Simulation summary

formula, symmetry, case, method, remark, result
ordered Cd0.5Zn0.5Cl2, #12, "sheet, 1 layer", MACE-MPA-0+D3(BJ) (machine-learned potential), -, heat of formation -1.22 eV atom⁻¹
ordered GaP0.8As0.2, #160, "(11-20) slab, 7.9 Å film", GGA-PBE, -, electron affinity 4.04 eV
HfPtSSe3, #6, -, DFT-LDA, doubtful: it includes the strain energy of another functional's geometry, heat of formation -0.86 eV atom⁻¹
ordered InTe0.5Se0.5, #8, "sheet, 2 layers", r2SCAN+D3(BJ), -, electron affinity 4.21 eV